Simulation summary

InGaZnO4 (amorphous, low density, 4.75 g/cm³), metal atom (of those within 4 Å) whose 1s level changes most at an O vacancy (charge +2)
functional: r2SCAN ΔSCF
remark: not checked against measurements; a learned potential made the glass; some sites include a lasting rearrangement of the glass
scatter (1σ) of the core-level Ga 2p binding-energy shift (over 8 sites where that is Ga): 0.52 eV
scatter (1σ) of the core-level Zn 2p binding-energy shift (over 10 sites where that is Zn): 0.52 eV

a-InGaO (In:Ga = 3:1), metal with a share of the trapped electrons at interstitial H (charge -1; with two electrons trapped on metals)
functional: HSE06 ΔSCF on r2SCAN geometries
remark: not checked against measurements; a learned potential made the glass; some sites may ionize in a larger cell; some sites include a lasting rearrangement of the glass; most sites are probably less stable than at charge +1
scatter (1σ) of the core-level Ga 2p binding-energy shift (over 4 sites where that is Ga): 0.28 eV